Simulation summary

compound & symmetry & system & functional & remark & result \\
\hline
Cd3PbSe4 & Pm-3m & - & PBEsol & - & density of states within about 0.2 eV of the Fermi level 0.160 states/eV per atom \\
tetragonal Lu$_2$Si$_3$N$_4$O$_3$ & P$\bar{4}$2$_1$m, No. 113 & - & r2SCAN & - & formation energy -2.29 eV/atom \\
In2PAs & Ama2 & - & GFN1-xTB (tight binding) & - & volume 27.2 Å³/atom \\
cubic ordered Al$_{0.75}$In$_{0.25}$P & P$\bar{4}$3m, No. 215 & - & PBE+D3 & - & hole mass (harmonic mean over directions) 0.351 m_e \\
cubic manganese aluminum (MnAl) & Pm$\bar{3}$m, No. 221 & in the unit cell of MnZn & PBE & - & net magnetic moment 0.00 μB/atom \\
orthorhombic Si$_2$GeO$_6$ & C222, No. 21 & ε$_{biax}$ = +2% in the (001) plane, all other strains zero & HSE06@PBE & - & calculated band gap 6.48 eV \\
triclinic ordered Sc$_{0.5}$Al$_{0.5}$BN$_2$ & P1, No. 1 & P1 ordering, 67% unlike pairs & optB86b-vdW & - & hole mass (harmonic mean over directions) 1.226 m_e \\
tetragonal MnFePd$_3$Ni$_3$ & P$\bar{4}$m2, No. 115 & -0.5% strain applied along the [110] axis & PBE & - & density of states within about 0.2 eV of the Fermi level 0.686 states/eV per atom; spin polarisation near the Fermi level -54.89 %; largest spin moment on one atom 3.598 μB; energy relative to the unstrained cell 0.239 meV/atom; uniaxial stress, positive in tension -1.155 GPa \\
tetragonal LaOBiS$_2$ & P4/nmm, No. 129 & - & r²SCAN+rVV10 & - & formation energy -2.03 eV/atom \\
cubic spinel zinc silicate & - & - & PBE+D4 & doubtful: it includes the strain energy of another functional's geometry & energy relative to the Pbam structure -56.78 meV/atom \\
GeSi4C5 & I-4m2 & on the lattice of SnSi4C5 & LAK & - & calculated band gap 2.20 eV \\
cubic ordered In$_{0.75}$Al$_{0.25}$P & I$\bar{4}$3m, No. 217 & - & LDA & - & formation energy 0.10 eV/atom \\